Calculated properties

[the relaxation of a second structure type (r2SCAN+rVV10)] HgAuTe2 (space group R-3m): DFT band gap change on transformation to the chalcopyrite structure = 0.00 eV, volume difference of the chalcopyrite polymorph relative to the original structure = 24.5 %